Simulation summary

Crystal	Symmetry	System	Theory	Remark	CBM depth below vacuum [eV]	observed
BiSbSeTe2	P21/m, #11	two-dimensional structure, 1 monolayer	r²SCAN+rVV10	-	4.3	-
galena (PbS)	Fm-3m	(110) surface, 8.3 Å film	PBEsol	-	3.4	PbS (Fm-3m): electron affinity 4.6 eV (300 K)
zinc oxide ZnO	F-43m, #216	(110) facet, 11.3 Å thick	r²SCAN	-	4.6	ZnO (P63mc): electron affinity 4.5 eV
ordered Sn0.5Ge0.5Bi2Se4	Cm, #8	two-dimensional structure, 1 monolayer	HSE06	doubtful	5.6	-
MgO	Fm-3m	(001) surface, 6.3 Å film	SCAN	-	1.4	MgO (Fm-3m): electron affinity 1 eV
ordered In0.5Ga0.5As	-	thin (100)-oriented layer, approximately 12 Å in thickness, {11-20}-oriented in the parent hexagonal frame, antimony in place of the outermost arsenic	PBEsol	-	4.0	-
niobium vanadium oxide NbVO5	Cm, #8	(010) facet, 9.3 Å thick	PBEsol	-	5.0	-
ordered SiAs0.5P0.5	-	neutral antisite P on the As sublattice (site 2 of 3) in a sheet, simulation box of 36 atoms	PBE	doubtful	3.9	-
Bi2InSbS2Te4	Pm, #6	two-dimensional structure, number of layers: 2	PBE+D3(BJ)	doubtful	4.4	-
mercury selenide HgSe	P3221, #154	(10-10) facet, 8.7 Å thick	PBE	-	4.5	-
calcium fluoride CaF2	Pnma, #62	(010) facet, 8.9 Å thick	PBEsol+D3(BJ)	-	1.1	-
lead bromide PbBr2	R-3m, #166	two-dimensional structure, 1 monolayer	rev-vdW-DF2	-	4.4	-
ordered In0.5Al0.375Ga0.125Se0.5Te0.5	-	two-dimensional structure	WC	doubtful	4.6	-
BiSb5Se3Te6	Cm	sheet, 1 layer	LDA	-	4.4	-
SnGeSb2Te5	Cm	(010) surface, 6.2 Å film	PBE	-	3.7	-
GeSb2Te4	R3m, #160	two-dimensional structure, 1 monolayer	r²SCAN	doubtful	4.7	-